Computed values

MS0 gives rhenium at the germanium position (Re_Ge) in β-germanium nitride (on 1 of 18 sublattice sites) a net spin magnetization integrated over the cell of 1 μB and a largest local spin magnetic moment μ_spin of 0.699 μB.
r2SCAN meta-GGA predicts that the neutral phosphorus vacancy (V_P) (site 1 of 4) in InAlPSb [Cm] (cell size N_atoms = 32) has an avg. 1NN radial relaxation around the defect (+ outward, − inward) of -0.294 Å and a maximum displacement of a host atom from its unrelaxed position of 1.092 Å.
GGA-PBEsol predicts that magnesium at the zinc position (Mg_Zn) in ZrAgZn2 [Fm-3m] (on 1 of 16 sublattice sites) has an energy of substitution of 0.5 eV.
GGA-PBEsol predicts that the neutral vanadium vacancy (Vac_V) (site 2 of 5) in V11Fe [C2/m] (cell size N_atoms = 24) has an electronic DOS in a window of about ±0.4 eV centered on the Fermi energy of 1.337 states/eV per atom.
PET-OMAD-S+D3(BJ) (machine-learned potential) predicts that Rh8Al5Ga3 [P1] has an enthalpy of formation of -0.8 eV/atom.
GGA-PBEsol predicts that a neutral Ta vacancy (next to 4 Ta and 4 W) in Ta3W [P4/mmm] (32-atom cell) (remark: doubtful: the average over energy may be far from the value at the Fermi level itself, and can even change the other way) has an electronic DOS in a window of about ±0.4 eV centered on the Fermi energy of 1.003 states/eV per atom.
PBEsol+DMFT gives selenium at the nickel position (Se_Ni) in nickel aluminate [I4_1/amd] (on 1 of 4 sublattice sites) a maximum long-time d-shell magnetic moment in the paramagnetic phase of 1.918 μB and a maximum instantaneous local moment of a d shell of 1.941 μB.
DFT-LDA gives a (010)-oriented Sc3Co2Si4 surface [C2/m] (3.9 Å slab) an E_vac − EF of 3.2 eV.
vdW-DF-cx gives neutral strontium on the magnesium site (Sr_Mg) (next to 8 Mg and 2 Pt) in SrMg11Pt [P-1] (cell size N_atoms = 26) an electronic DOS in a window of about ±0.4 eV centered on the Fermi energy of 0.486 states/eV per atom.
HSE06 hybrid DFT predicts that Zn substituting for Ni in Zr5NiSb3 [P63/mcm] (1 in 4) has an energy of substitution of -0.1 eV.
GGA-PBEsol predicts that Np2NSb [R-3m] has a longitudinal sound velocity vl (polycrystalline) of 2.985 km s⁻¹, a polycrystalline transverse sound velocity of 1.187 km s⁻¹ and a ΘD (elastic) of 149.6 K.
mBEEF predicts that a sheet of HgGaTeI [P3m1] (3 layers) (remark: doubtful) has an ionization potential of 4.5 eV.
vdW-DF2 gives a (100)-oriented MgLaIrSi2 surface [I-4m2] (8.2 Å slab) an electronic DOS in a window of about ±0.2 eV centered on the Fermi energy of 0.651 states/eV per atom.
r2SCAN+rVV10 gives a neutral W-on-Se antisite (site 2 of 4) in NbWMo2Se8 [Imm2] (24-atom cell, from the pure elements) a formation energy E_f of 5.6 eV.
r2SCAN+SOC predicts that the (110) surface of MoIr5 [C2/m] (10.4 Å film) has an electronic DOS in a window of about ±0.2 eV centered on the Fermi energy of 0.968 states/eV per atom.
r2SCAN+SOC gives cadmium at the palladium position (Cd_Pd) in palladium diselenide [Pa-3] (on 1 of 8 sublattice sites) an energy of substitution of -0.2 eV.
GGA-PBEsol gives titanium at the scandium position (Ti_Sc) in L21 ScCu2Al (on 1 of 8 sublattice sites) an electronic DOS in a window of about ±0.4 eV centered on the Fermi energy of 0.372 states/eV per atom.
GGA-PBEsol gives In3Se2 [Fdd2] a lattice parameter along the a axis of 12.13 Å, a unit cell dimension b of 13.19 Å, a cell parameter along the c axis of 6.263 Å, a calculated density of 6.660 g/cc, an average nearest-neighbor distance of 2.851 Å and a separation of the closest pair of atoms of 2.827 Å.
MACE-MPA-0 (machine-learned potential) gives MnReIr8 [P4/m] an arithmetic mean of the Voigt and Reuss shear moduli of 205.2 GPa, an E_Hill of 512.7 GPa, a largest normal-mode wavenumber at the simulation cell's Brillouin-zone center of 203.8 cm^-1, an excess enthalpy over a mechanical mixture of I4/m MnIr4 and I4/m ReIr4 of 11.93 meV/atom, an isotropic Poisson ratio (VRH) of 0.249 and a longitudinal sound velocity vl (polycrystalline) of 5.460 km s⁻¹.
rMS-RPBEl predicts that a neutral native indium interstitial (In_i) in BaPtIn3 [P4/nmm] (cell size N_atoms = 30) has an electronic DOS in a window of about ±0.4 eV centered on the Fermi energy of 0.465 states/eV per atom.
MS-PBEl gives As substituting for P in a sheet of AgP2F12 (1 in 6) (remark: doubtful: the average over energy may be far from the value at the Fermi level itself, and can even change the other way) an electronic DOS in a window of about ±0.4 eV centered on the Fermi energy of 0.189 states/eV per atom.
GFN1-xTB (tight binding) gives 1T-niobium diselenide an electronic DOS in a window of about ±0.4 eV centered on the Fermi energy of 1.026 states/eV per atom.
GGA-PBEsol predicts that RbZnP [P63/mmc] has a lowest Γ-point phonon frequency excluding acoustic modes (imaginary reported as negative) of 55.14 cm^-1.
HSE06 hybrid DFT gives neutral antimony on the gallium site (Sb_Ga) (site 5 of 8) in Ga8PAs4Sb3 [Cm] (supercell size: 32 atoms, reference: pure elements) (remark: doubtful: it includes the strain energy of another functional's geometry) a formation energy E_f of 2.3 eV.
r2SCAN+rVV10 predicts that a (010)-oriented YScMn2CSi2 surface [Cm] (3.7 Å slab) has a magnetic moment of 1.1 μB/atom.
r2SCAN meta-GGA gives Pd6Ga8Al [R-3] an electronic DOS in a window of about ±0.4 eV centered on the Fermi energy of 0.246 states/eV per atom.
GGA-PBEsol gives a neutral native yttrium interstitial (Y_i) in SrY2F8 [P4/mmm] (cell size N_atoms = 33) a net spin magnetization integrated over the cell of 1 μB and a largest local spin magnetic moment μ_spin of 0.131 μB.
r2SCAN+D3(BJ) gives BaIrSnGe [P4/nmm] an electronic DOS in a window of about ±0.4 eV centered on the Fermi energy of 0.378 states/eV per atom.
PET-OMat-S (machine-learned potential) gives neutral copper on the selenium site (Cu_Se) in CuMn2InSe4 [I-42m] (supercell size: 32 atoms, reference: pure elements) (remark: doubtful) a formation energy E_f of 3.0 eV.
WC predicts that Mg2Cu3Ga [P6_3/mmc] (remark: doubtful) has an electronic DOS in a window of about ±0.4 eV centered on the Fermi energy of 0.258 states/eV per atom.
GGA-PBEsol gives a (010)-oriented Cu2ZnSiSSe3 surface [Cm] (11.5 Å slab) an ionization potential of 5.4 eV.
r2SCAN meta-GGA predicts that a sheet of Sn3S4Se2 has a lattice parameter along the a axis of 6.452 Å and a separation of the outermost nuclei along the surface normal of 3.051 Å.